DFT results

Pt3Se4 [R-3m], (0001) facet
functional: RPBE
RPBE-calculated oxygen adsorption energy ΔE_O*: 2.10 eV
adsorption energy of CO calculated with the RPBE functional: -0.01 eV
energy of adsorption of O minus that of CO using the Hammer–Hansen–Nørskov revised PBE (RPBE) functional: 2.12 eV

AuHf [P4/nmm]
functional: r2SCAN
density: 16.17 g/cm³
energy relative to the most stable decomposition products: -24 meV per atom
atomization energy per atom: 5.48 eV per atom
electronic DOS g(EF): 0.47 per eV per atom

Sn4Co [Ccce]
functional: r2SCAN
cell volume per atom: 22 Å^3/atom

Ag2Ti [P4/nmm]
functional: r2SCAN
density: 8.48 g/cm³
energy relative to the most stable decomposition products: 11 meV per atom
atomization energy per atom: 3.50 eV per atom
electronic DOS g(EF): 0.53 per eV per atom

GeTe3 [Pmm2], (001) facet
functional: r2SCAN+rVV10
γ_surf: 0.3 J m-2

ordered Ba0.25Sr0.75O [Pm-3m]
functional: r2SCAN
density: 5.26 g/cm³
energy relative to the most stable decomposition products: 43 meV per atom
atomization energy per atom: 5.23 eV per atom

Nb3Fe3N [Fd-3m], no spin
functional: r2SCAN
cell volume per atom: 13 Å^3/atom

Ta4Ag2O11 [R-3c]
functional: r2SCAN, of the electrons alone, at long wavelengths
birefringence magnitude: 0.094
index of refraction (n): 2.349

V4Mn5O12 [C2/c]
functional: r2SCAN+U
formation energy per atom: -2.3 eV per atom

GeSiON2 [Cm]
functional: r2SCAN
formation energy per atom: -1.2 eV per atom

Bi8La10O27 [P1]
functional: HSE06
calculated band gap Eg: 2.2 eV

Y2GeO2 [I4/mmm]
functional: r2SCAN+rVV10
density: 5.02 g/cm³
energy relative to the most stable decomposition products: 190 meV per atom
atomization energy per atom: 6.40 eV per atom
electronic DOS g(EF): 0.35 per eV per atom

Bi4Pd4Ba3 [Immm]
functional: r2SCAN+rVV10
density: 9.30 g/cm³
energy relative to the most stable decomposition products: 90 meV per atom
atomization energy per atom: 3.84 eV per atom
electronic DOS g(EF): 0.57 per eV per atom

InZn2PN4 [Pc], (110) facet
functional: r2SCAN
remark: may be polar
γ_surf: 1.4 J m-2

Ga3Co5 [Cmmm]
functional: r2SCAN
average energy of a set of vacancies: 0.59 eV

Sn2Pt3Sb4 [Pm]
functional: PBEsol
magnetic moment per atom: 0.0 Bohr magnetons per atom

SnIrZr [P-62m], (10-11) facet
functional: r2SCAN
γ_surf: 1.5 J m-2

Ga3ZnTi2 [Cmmm], (131) facet
functional: RPBE
remark: on (131), C next to Ga and Ti, O to Ti
dissociative adsorption barrier of gas-phase CO (RPBE): 0.23 eV
RPBE activation energy for CO* dissociation: 1.71 eV
RPBE transition-state energy for CO dissociation: 0.23 eV

Mo3CrIn17O36 [P1]
functional: r2SCAN
remark: the magnetic order is undecided
maximum local magnetic moment: 2.34 μ_B
magnetic polarization J: 0.05 T
energy change from FM to the most stable non-FM ordering: 0.0 meV per magnetic atom

Ga4GeSb2Te [I-42m]
functional: HSE06
calculated direct band gap: 0.79 eV
calculated energy gap including spin-orbit interaction: 0.57 eV
density: 5.39 g/cm³
energy relative to the most stable decomposition products: 6 meV per atom

Ta9O21(PO4) [I-4]
functional: r2SCAN+rVV10
K0: 200 GPa

ordered Zr0.75Ti0.25O2 [I-42m], Sb incorporated on the Ti sublattice
functional: the study of a defect (r2SCAN, against HSE06's band edges)
E_f(defect) at EF = (EV + EC)/2 for the most favorable chemical potentials: -0.07 eV

B19 WIr [Pmma], (100) surface
functional: r2SCAN
γ_surf: 2.9 J m-2

Fe7GaP8O32 [P1]
functional: r2SCAN+U
remark: the magnetic order is undecided
magnetic moment per atom: 0.1 Bohr magnetons per atom